{"compound": "H_i near the amorphous-SiO₂/β-Ga₂O₃(2̄01) heterointerface", "system": "host a-SiO₂, depth from interface 2: 1.6 Å, bonded neighbors: 1 O at q = +1, 1 Ga at q = -1", "method": "TASK", "remark": "one site in one model; a metastable level in HSE06; the H stays a proton, with its electrons on the stack's own atoms; the same calculation in HSE06 missed its lab check", "charge transition level (CTL) 0/-1 with the β-Ga₂O₃ VBM set to zero [eV]": 1.04}
{"compound": "O_i near the amorphous-Al₂O₃/β-Ga₂O₃(2̄01) heterointerface", "system": "4.2 Å into the β-Ga2O3 from interface 1, bonded to 2 O at charge +2, bonded to 3 Ga at charge -2", "method": "hybrid DFT (HSE06)", "remark": "one site in one model; its depth differs with its charge; this method missed its lab check", "charge transition level (CTL) +2/+1 with the β-Ga₂O₃ VBM set to zero [eV]": 0.70, "transition level below conduction band of β-Ga2O3 (+2/+1) [eV]": 3.50, "Fermi level above the amorphous Al₂O₃ VBM at which charge states +2 and +1 have equal formation energy [eV]": 0.01, "thermodynamic transition level (+2/+1), energy below the conduction band minimum of amorphous Al₂O₃ [eV]": 5.43, "charge transition level (CTL) +1/0 with the β-Ga₂O₃ VBM set to zero [eV]": 1.44, "transition level below conduction band of β-Ga2O3 (+1/0) [eV]": 2.76}